Computed values

formula & symmetry & case & method & remark & result \\
\hline
CuAl2 & I4/mcm & Y migration by the vacancy mechanism, on Al's site, paired with a vacancy of Al & r2SCAN & - & magnetic moment of Y (in the lowest state) 0 μB; relaxation volume (in the lowest state) 1.1 Å³; shortest Y-Al distance (in the lowest state) 2.93 Å; shortest Y-Cu distance (in the lowest state) 3.19 Å \\
wurtzite AlN & P63mc & Sr on Al's site, charge 0, spin 1/2, about Cs symmetry, nucleus: Sr with 5 N at 2.28 to 2.95 Å, part of the defect, 2.28 Å from the atom with the most spin & PBEsol on HSE06 geometries & - & quadrupole coupling eQVzz/h of ⁸⁷Sr 65.9 MHz; net spin on the atom (in its Voronoi cell) 0.056 electrons \\
amorphous phase of In-Ga-Zn-O with 10:1:1 cation stoichiometry & - & O atom (bonded to 3 In and 1 Zn at 1.98 to 2.17 Å), defect-free, melt-quenched sample 7 & HSE06 on r2SCAN geometries & such values missed their lab check; a learned potential made the glass & quadrupole coupling C_Q of ¹⁷O 1.35 MHz \\
NiCl2 adsorbed on Al/Ni-terminated NiAl(110) precovered with 3.2 CH3CH(CH2)CH3 per nm² & - & 0.94 nm² cell & rev-vdW-DF2 & this method missed its lab check on clean surfaces; it may split as it lands & adsorption energy (negative if bound) -3.11 eV; change in adsorption energy from the clean surface (positive if weaker) -0.02 eV \\
hydroxylated (-111) surface of monoclinic ZrO$_{2}$ with 4.5 bridging OH groups per nm² & - & surface Zr atom (bonded to 6 O, and to O of the adsorbate; 1.5 Å below the adsorbate-free surface's top heavy atom) beside intact adsorbed EtCOOH, at a coverage of 0.75/nm² & r2SCAN+rVV10 & at best metastable, as a reacted form is lower; a bond of the surface opens & shortest bond length Zr-O 2.09 Å; longest bond length Zr-O 2.29 Å; bond length Zr-O (to the adsorbate) 2.22 Å \\
hexagonal Co & P6$_{3}$/mmc, no. 194 & sheared along [11-2-3] on (11-22), cell otherwise free to relax & RPBE & not checked against measurements; the functionals may not fail in the same way & engineering shear strain at the peak stress 9.4 % \\
a free-standing (001) film of 6 cation layers cut from polar orthorhombic (Pca21) ZrO2 & - & polar axis c, 1×2 cell, with 2 × (OH⁻ added on the positive face and H⁺ added on the negative face), doped with 1 Ca for Zr and 1 O vacancy per 53 Å² cell, dopants in the outermost cation layer at the polarization's negative face & r2SCAN on r2SCAN+rVV10 geometries & not checked against measurements; includes a lasting rearrangement of the host; sensitive to the arrangement of H & change on doping in the vacuum-level step (polarization's positive face minus polarization's negative face) -0.90 eV \\
chlorine-doped 2H-MoSe$_{2}$ (P63/mmc) at a doping level of 6.7×10²⁰ atoms/cm³ (2.08% Se-site substitution) & - & bulk layered crystal, periodic neutral dopants, undoped r2SCAN+rVV10 lattice, site symmetry 3m, no SOC & HSE06 on r2SCAN+rVV10 geometries & not checked against measurements; another form is close in energy, and other methods may prefer it; the conduction band edge is ill-defined & shift on doping of the lowest level into which the conduction band edge splits (majority spin) -0.164 eV; spectral weight of the lowest level into which the conduction band edge splits (majority spin) 31 %; shift on doping of the second-lowest level into which the conduction band edge splits (majority spin) -0.003 eV; spectral weight of the second-lowest level into which the conduction band edge splits (majority spin) 67 % \\
p(2×2)-O/Ir(111) (0.25 ML, fcc hollow) & - & N atom (bonded to 2 H and C, and to Ir of the surface; donating 2 H bonds to O) of intact adsorbed tBuNH2, at a coverage of 0.98/nm² & PBEsol ΔSCF on r2SCAN+rVV10 geometries & not checked against measurements & core-level N 1s binding-energy shift (relative to N bonded to 2 H and C in gaseous tBuNH2, after adding the adsorbate-free surface's work function) 0.48 eV \\
O$_{3}$ adsorbed on bare Ge(111), with adatoms and rest atoms (2×2) & - & associative (non-dissociative) adsorption at 0.60 nm⁻² & r2SCAN+rVV10 & at best metastable, as a reacted form is lower in r2SCAN+rVV10; a bond of the surface opens & net Bader charge on the adsorbate -1.28 e; vacuum level shift on adsorption 0.22 eV \\
the reaction 3 Hf(N(CH3)2)4(g) + 5 (CH3)2NNH2(g) → Hf3N4(s) + 17 CH3NCH2(g) + 12 H2(g) + NH3(g) & - & - & optB88-vdW//rev-vdW-DF2 & this method missed its lab check, putting depositions too far uphill & electronic reaction energy 9.67 eV; reaction free energy with each gas at 1 bar (200 °C) -8.45 eV; reaction free energy with each gas at 1 bar (300 °C) -11.45 eV; reaction free energy with each gas at 1 bar (400 °C) -14.48 eV \\
the reaction Rh(cyclo[CH2CH2CHCHCH2CHCHCH])(Cp)* → Rh(Cp)* + cyclo[CH2CH2CHCHCH2CHCHCH]* on Rh(100) & - & - & harmonic transition-state theory on RPBE//rev-vdW-DF2 & close to its periodic image, so may depend on the cell's size; DFT didn't follow the whole path; an earlier saddle may be higher & log10 of the backward rate constant in s⁻¹ (300 °C, per site at unit coverages) -4.6 \\
clean Si$_{0.5}$Ge$_{0.5}$(001)-(2×1) surface & - & band of the Si-Si stretch of SiH2 bonded to two Si (mixed with the Si-Si stretch of SiH3 bonded to Si; one mode per cell) at the reacting site after the step Si2H6(g) → Si2H5* + H* (at the two atoms of one dimer (bare Si and bare Si)), computational cell 2.5 nm² in area & PBEsol & the product may have lower forms & harmonic wavenumber 459 cm-1 \\
periclase (MgO) & - & sodium replacing magnesium next to a vacant magnesium site, charge 0, spin 3/2, about Cs symmetry, nucleus: O with 5 Mg at 2.04 to 2.08 Å, 3.05 Å from the atom with the most spin, mean of 2 alike & PBEsol on HSE06 geometries & - & isotropic ¹⁷O hyperfine coupling a -2.54 MHz; axial ¹⁷O hyperfine coupling b (A∥ = a + 2b) -5.07 MHz; quadrupole coupling eQVzz/h of ¹⁷O -1.08 MHz; net spin on the atom (in its Voronoi cell) 0.162 electrons \\
SiCl$_{4}$(ads) → SiCl$_{3}$(ads) + Cl(ads) on tetragonal MoSi$_{2}$(112) (Si termination, Si precoverage 16.9 nm⁻²) & - & slab area 1.24 × 10⁻¹⁴ cm² per cell & harmonic transition-state theory on r2SCAN+rVV10//rev-vdW-DF2 & the same calculation in rev-vdW-DF2 missed its lab check on clean surfaces' barriers; the surface itself rearranges; the layer rearranges into a lower form than its reference; the layer has a lower arrangement that the search missed; counts from the reactant's rearranged layer; DFT didn't follow the whole path; may be too fast, as any rise to the separated fragments isn't counted & log10 of the forward rate constant in s⁻¹ (200 °C) 7.2; log10 of the forward rate constant in s⁻¹ (300 °C) 8.1; log10 of the forward rate constant in s⁻¹ (400 °C) 8.7 \\
indium zinc oxide (amorphous, 5 In per 1 Zn) & - & O atom (bonded to 3 In and 1 Zn; 2.59 Å from the defect) at an O vacancy holding one H (charge +1; as H on metal; the missing O was bonded to 2 In and 1 Zn; nearest metals Zn at 1.9 Å, In at 2.2 Å, In at 2.6 Å, Zn at 2.7 Å and In at 3.3 Å) & r2SCAN & such values missed their lab check; a learned potential made the glass; includes a lasting rearrangement of the glass; the sign means little, as η is near 1 & quadrupole coupling C_Q of ¹⁷O 0.63 MHz; field-gradient asymmetry η 0.95 \\